{"compound": "trigonal CoCu", "space_group": "P-3m1, no. 164", "system": "at 15 GPa", "method": "DFT-PBEsol", "computed VBM–CBM gap [eV]": 0.00}
{"compound": "rhombohedral MgZnSSe", "space_group": "R3m, no. 160", "system": "-2% biaxial strain in the (10-10) plane", "method": "DFT-PBEsol", "computed VBM–CBM gap [eV]": 1.85}
{"compound": "orthorhombic C4H6O2", "space_group": "Fdd2, no. 43", "system": "at 2 GPa", "method": "HSEsol", "computed VBM–CBM gap [eV]": 6.09}
{"compound": "orthorhombic BiMoN3", "space_group": "Ama2, no. 40", "method": "DFT (LDA)", "computed VBM–CBM gap [eV]": 0.46}
{"compound": "rhombohedral ordered Hf0.75Ti0.25Fe2", "space_group": "R3m, no. 160", "system": "+1.5% biaxial strain in the (10-10) plane", "method": "mTASK", "remark": "doubtful", "computed VBM–CBM gap [eV]": 0.00}
{"compound": "monoclinic Sr4GeSeBr2", "space_group": "P2/m, no. 10", "method": "PBE0", "computed VBM–CBM gap [eV]": 1.13}
{"compound": "hexagonal plutonium monosulfide (PuS)", "space_group": "P6_3/mmc, no. 194", "system": "started as wurtzite", "method": "HSEsol", "computed VBM–CBM gap [eV]": 0.00, "measured": "PuS (Fm-3m): band gap 0.24 eV"}
{"compound": "TiTa2Al2", "space_group": "P4/mbm", "system": "on the lattice of TiMo2Al2", "method": "DFT-r2SCAN", "computed VBM–CBM gap [eV]": 0.00}
{"compound": "Sc2Al3P3S3", "space_group": "Pmm2", "method": "DFT-r2SCAN", "computed VBM–CBM gap [eV]": 2.20}
{"compound": "tetragonal bismuth oxybromide", "space_group": "P4/nmm, no. 129", "system": "-3% biaxial strain in the (001) plane", "method": "HSE06+D3", "computed VBM–CBM gap [eV]": 3.49, "measured": "unstrained BiOBr (P4/nmm): band gap 2.8 eV"}
{"compound": "C28H20N2O2S2", "space_group": "P21/c", "system": "at 1 GPa", "method": "HSE06+D3(BJ)", "computed VBM–CBM gap [eV]": 1.72}
{"compound": "ScZrTaO6", "space_group": "P-31c", "method": "DFT-HSE06", "computed VBM–CBM gap [eV]": 4.98}
{"compound": "hexagonal Ni8PdAu3", "space_group": "P-6m2, no. 187", "method": "optPBE-vdW", "computed VBM–CBM gap [eV]": 0.00}
{"compound": "tetragonal Mg2GaO4", "space_group": "I4/mmm, no. 139", "system": "on the lattice of Mg2AlO4", "method": "DFT-r2SCAN", "computed VBM–CBM gap [eV]": 0.00}
{"compound": "orthorhombic Fe5Ni6Al", "space_group": "Immm, no. 71", "method": "DFT-r2SCAN", "computed VBM–CBM gap [eV]": 0.00}
{"compound": "triclinic C12H14MnN4O14", "space_group": "P-1, no. 2", "method": "DFT-HSE06", "computed VBM–CBM gap [eV]": 0.84}
{"compound": "orthorhombic tungsten tetraboride (WB4)", "space_group": "Immm, no. 71", "system": "+1.12% shear strain between [100] and [010]", "method": "TM", "computed VBM–CBM gap [eV]": 0.00}
{"compound": "rhombohedral KScIn2Br6", "space_group": "R3, no. 146", "method": "AM05", "computed VBM–CBM gap [eV]": 2.28}
{"compound": "trigonal La3Y2LuO9", "space_group": "P3m1, no. 156", "system": "-0.75% biaxial strain in the (10-10) plane", "method": "DFT-HSE06", "computed VBM–CBM gap [eV]": 4.94}
{"compound": "D0a MoNi3", "system": "+1.6% biaxial strain in the (001) plane", "method": "DFT-PBEsol", "computed VBM–CBM gap [eV]": 0.00}
{"compound": "monoclinic ZrSi2O6", "space_group": "C2, no. 5", "method": "DFT-r2SCAN", "computed VBM–CBM gap [eV]": 5.88}
{"compound": "rhombohedral CsCrTe2", "space_group": "R3m, no. 160", "system": "at 1 GPa", "method": "DFT (LDA)", "computed VBM–CBM gap [eV]": 0.41}
{"compound": "orthorhombic La2Ti2HfZrPt4", "space_group": "C222, no. 21", "method": "DFT-HSE06", "computed VBM–CBM gap [eV]": 0.00}
{"compound": "tetragonal V2Cr3", "space_group": "I4/mmm, no. 139", "system": "-2% biaxial strain in the (001) plane", "method": "DFT-PBEsol", "computed VBM–CBM gap [eV]": 0.00}